DFT results

optB86b-vdW on r2SCAN geometries predicts that substitutional W (W$_{\mathrm{Ti}}$) in Ti [P6$_{3}$/mmc] (remark: not checked against measurements) has a solution energy (against bulk W) of 0.69 eV.
r²SCAN gives a regular C-C bond with added 2 H near the interface of SiO2 on the polar faces of 4H-SiC (model 4) (Si-face (0001) 4H-SiC under study at interface 1 with SiO$_{2}$, defect depth 1.1 Å in the 4H-SiC) (remark: one site in one model; shallow levels aren't counted; the defect moves or rebonds away from this site) a stable charge across the gap of 4H-SiC of 0.00 e.
transition-state theory on CCSD(T)//PBE0-D3(BJ) gives the gas-phase reaction Ru(EtCp)Et(CO)2 + NH3 → RuEt(NH2)(CO)2 + EtCpH (remark: not checked against measurements; the saddle lies below the separated products; the barrier from the reactants' complex may be much higher) a log10 of the rate per molecule in s⁻¹ under 100 Pa of the co-reactant (200 °C) of -16.0, a log10 of the rate per molecule in s⁻¹ under 100 Pa of the co-reactant (300 °C) of -12.9 and a log10 of the rate per molecule in s⁻¹ under 100 Pa of the co-reactant (400 °C) of -10.7.
r²SCAN predicts that the Al vacancy on Al/Cu-terminated D513 Cu2Al3(11-20) (surface reconstruction not considered) (remark: not checked against measurements; this ideal face wouldn't be stable in equilibrium) has an effective formation energy (against the bulk, stoichiometric crystal at 300 °C) of 0.85 eV.